{"formula": "ThW2SiC", "sg": "Cmcm, #63", "xc": "r2SCAN meta-GGA", "modulus of rigidity [GPa]": 89, "Young's modulus [GPa]": 234}
{"formula": "SrSc2S4", "sg": "Pnma, #62", "case": "neutral S vacancy (V(S)), S-rich", "xc": "r2SCAN meta-GGA", "formation enthalpy [eV]": 4.3}
{"formula": "Y3Fe2Ge7", "sg": "C2/m, #12", "xc": "r2SCAN meta-GGA", "magnetization M [Bohr magnetons per atom]": 0.0}
{"formula": "Hg3CdTe4", "sg": "P-43m, #215", "xc": "r²SCAN+rVV10", "mean atomic volume [A^3/atom]": 35}
{"formula": "yttrium indium oxide", "sg": "P6_3cm, #185", "xc": "r2SCAN meta-GGA", "formation energy per atom [eV per atom]": -2.9}
{"formula": "BaPt3Ga2", "sg": "P6/mmm, #191", "xc": "r2SCAN meta-GGA", "K_0 [GPa]": 130}
{"formula": "LiGd4Pd2Sb", "sg": "I4/mcm, #140", "case": "(101) surface plane", "xc": "r2SCAN meta-GGA", "WF [eV]": 2.8}
{"formula": "La4Au", "sg": "I4/m, #87", "xc": "r2SCAN meta-GGA", "magnetization M [Bohr magnetons per atom]": 0.0}
{"formula": "MgPdTe", "sg": "F-43m, #216", "xc": "r2SCAN meta-GGA", "mass density [g/cm³]": 6.67, "E_compound − E_competing phases [meV atom⁻¹]": 38, "cohesive energy E_c [eV per atom]": 3.44, "D(E_F) [per eV per atom]": 0.03}
{"formula": "ZnInAlSe4", "sg": "I-4, #82", "xc": "r2SCAN meta-GGA", "K_0 [GPa]": 39}
{"formula": "Li3NiGa", "sg": "R3m, #160", "xc": "RPA on RPBE's orbitals, for r²SCAN's lowest face", "surface energy γ (RPA) [J m-2]": 0.68}
{"formula": "Sr2PO3N", "sg": "Pnma, #62", "case": "(001) surface plane", "xc": "r2SCAN meta-GGA", "valence band maximum below the vacuum level [eV]": 3.2}
{"formula": "AgMg2GaS4", "sg": "I-42m, #121", "xc": "r²SCAN+U, scaled to measurement", "r2SCAN+U-derived photon energy of Mn(II) emission [eV]": 2.07}
{"formula": "NbSi", "sg": "Immm, #71", "case": "(110) surface plane", "xc": "r2SCAN meta-GGA", "WF [eV]": 4.8}
{"formula": "sodium metaborate", "sg": "R-3c, #167", "xc": "HSE06 hybrid DFT", "computed smallest direct gap [eV]": 6.04}
{"formula": "MnFe3Co4", "sg": "Im-3m", "case": "(110) surface", "xc": "r2SCAN meta-GGA", "surface energy per unit area [J m-2]": 2.7}
{"formula": "CdAlSbSe", "sg": "R3m", "case": "B on Cd's site", "xc": "a hydrogen-like model (on r²SCAN's band mass)", "remark": "a hydrogen-like estimate", "HSE06 donor charge transition level below the conduction band minimum [eV]": 0.02, "ionisation energy of the defect's deepest level with respect to the nearer band edge (HSE06) [eV]": 0.02}
{"formula": "B2 ScZn", "xc": "r²SCAN+rVV10", "mass density [g/cm³]": 5.01, "E_compound − E_competing phases [meV atom⁻¹]": -57, "cohesive energy E_c [eV per atom]": 3.36, "D(E_F) [per eV per atom]": 0.74}
{"formula": "B2CS", "sg": "I-42d, #122", "xc": "r²SCAN+rVV10", "mass density [g/cm³]": 3.10, "E_compound − E_competing phases [meV atom⁻¹]": 51, "cohesive energy E_c [eV per atom]": 6.10}
{"formula": "Hf2TaB6", "sg": "P6/mmm, #191", "case": "(11-21) surface plane", "xc": "the study of adsorption in the RPA (on RPBE's orbitals and structures)", "RPA site-preference energy of CO (top minus best other site) [eV]": -0.22}
{"formula": "CoGa2Al6", "sg": "P-62m, #189", "case": "(10-10) surface plane, non-spin-polarized", "xc": "r2SCAN meta-GGA", "surface energy per unit area [J m-2]": 0.9}
{"formula": "SrCoP2O7", "sg": "P2_1/c, #14", "xc": "r²SCAN+U", "formation energy per atom [eV per atom]": -2.6}
{"formula": "AgCuInGaTe4", "sg": "I-4", "case": "(102) surface", "xc": "r²SCAN+rVV10", "surface energy per unit area [J m-2]": 0.4}
{"formula": "Ga2Si2O7", "sg": "P21/c", "xc": "G0W0 from r²SCAN (with r²SCAN's spin-orbit coupling added)", "computed lowest direct energy gap at the G0W0 level including spin–orbit interaction [eV]": 7.17, "lowest direct bandgap relative to the fundamental bandgap (one-shot GW with spin-orbit interaction) [eV]": 0.11}
{"formula": "Y3Fe2Si3", "sg": "Cmcm, #63", "case": "compare: mixture", "xc": "RPBE", "volume calculated with the RPBE functional [A^3/atom]": 18.95, "ΔE_f (RPBE) [eV per atom]": -0.644, "highest RPBE on-site magnetic moment [μB]": 1.41}
{"formula": "Zr5BN4", "sg": "I4/m", "case": "dilute Cu solute", "xc": "r2SCAN meta-GGA", "Cu solution energy E_sol [eV]": 1.69, "Cu dissolution enthalpy under solute-saturated conditions [eV]": 1.86, "V(cell with one Cu solute) − V(pristine cell) [Å³]": 5.9, "ΔH_sol(saturation) − ΔH_sol(elemental reference) [eV]": 0.18}
{"formula": "InGaN2", "sg": "Pmc21", "case": "interstitial Be", "xc": "r2SCAN meta-GGA", "binding energy of a single interstitial Be atom [eV]": -1.93, "partial atomic volume of a single added Be atom [Å³]": 13.4, "ΔM_tot of the cell on adding one Be atom [μB]": 0.00}
{"formula": "aluminium tantalate", "sg": "C2/m, #12", "case": "F interstitial (F(i))", "xc": "r²SCAN, against HSE06's band edges", "E_C − E_D [eV]": 4.13, "deepest defect energy level (above the VBM or below the CBM, whichever is closer) [eV]": 1.61, "acceptor level position above E_v [eV]": 1.61}
{"formula": "alpha-germanium monosulfide", "case": "Ga substitutional on Ge (Ga(Ge))", "xc": "r²SCAN+rVV10, against HSE06's band edges", "deepest defect energy level (above the VBM or below the CBM, whichever is closer) [eV]": 0.60, "E_C − E_D [eV]": 1.30, "acceptor level position above E_v [eV]": 0.60, "classical carrier capture barrier ΔE_b [eV]": 0.58, "E_peak of the acceptor emission [eV]": 0.81}
{"formula": "Ba2BiTaO6", "sg": "C2/m", "case": "(111) surface", "xc": "r²SCAN+rVV10", "surface energy per unit area [J m-2]": 0.8}
{"formula": "barium metaniobate", "sg": "Pmma, #51", "xc": "HSE06 with spin-orbit coupling where it matters, at 300 K", "electron density-of-states effective mass (HSE06) [m0]": 1.97}
{"formula": "IrVSb4C6O6F26", "sg": "P1, #1", "xc": "HSE06 hybrid DFT", "computed smallest direct gap [eV]": 3.37}